Calculated properties

r²SCAN gives Pb2Sn2MgS5 (R3m) (at 2 GPa) a lattice parameter along the a axis of 4.017 Å, a c of 50.04 Å, a D_calc of 5.960 g/cm^3, a mean nearest-neighbour distance of 2.818 Å, a minimum first-shell coordination distance d_min of S of 2.671 Å and a d_max from S to its first coordination shell of 2.969 Å. HSE predicts that HgBe4SSe4 (R3m) has a calculated smallest direct gap of 1.584 eV. MN15 gives α-PbO ([100] axis strained uniaxially by -2%) a calculated Eg of 3.39 eV. When unstrained PbO (α, P4/nmm) is measured, the band gap is 1.96 eV (direct). HSE gives trigonal VMo3S7Se (P3m1) (keeping the VSn3S7Se lattice) a calculated Eg of 0.00 eV. rev-vdW-DF2 predicts that monoclinic CuSiS2Se (C2/m) has a N(E) within ~0.2 eV of EF of 0.581 states/eV per atom. DFT-LDA predicts that cubic K2MoO4 (Fd-3m) has a calculated Eg of 4.67 eV. r²SCAN predicts that Heusler FeCo2Ge (Fm-3m) has a mean atomic volume of 11.6 Å3/atom. r²SCAN+D3(BJ) gives monoclinic V2Se3 (C2/m) (+1.6% [010] uniaxial strain, lateral dimensions fixed) (remark: doubtful: the average over energy may be far from the value at the Fermi level itself, and can even change the other way) a N(E) within ~0.2 eV of EF of 0.397 states/eV per atom. HSE predicts that rhombohedral CrTlF6 (R-3) (keeping the MoTlF6 lattice) has a calculated Eg of 1.70 eV. DFT-LDA predicts that monoclinic SrNiCuAu (Pm) (biaxially strained by +0.5% in the (100) plane) has a N(E) within ~0.2 eV of EF of 0.449 states/eV per atom, a total energy per atom referenced to zero strain of 0.413 meV atom⁻¹ and a direction-averaged in-plane stress σip (positive for tension) of 0.634 GPa. OFR2 predicts that TiAl7 (Fm-3m) (-1% biaxial strain in the (001) plane) has a mean atomic volume of 15.6 Å3/atom. revPBE0 gives orthorhombic BaSr2S3 (Immm) a calculated Eg of 4.08 eV. r²SCAN gives cubic PbTi2SiO6 (Fm-3m) (8 GPa) (remark: doubtful) a me* of 0.31 m0. r²SCAN-L predicts that tetragonal MnCoSe2 (P-4m2) (remark: doubtful) has a N(E) within ~0.2 eV of EF of 0.661 states/eV per atom, an avg. Fermi velocity vF of 2.011 10⁵ m/s, a spin polarization near the Fermi level of 72.37 % and a largest single-site spin moment (m_max) of 3.393 μB. r²SCAN predicts that tetragonal LaCuOSe (P4/nmm) has a total (electronic + ionic) dielectric constant of 19.6. GGA-PBEsol gives monoclinic Mn3FePt4 (P2/m) a D_calc of 14.82 g/cm^3, a mean nearest-neighbour distance of 2.661 Å, a lattice parameter along the a axis of 4.556 Å, a cell length b of 2.795 Å, a c of 9.092 Å and a β (conventional cell) of 104.3 °.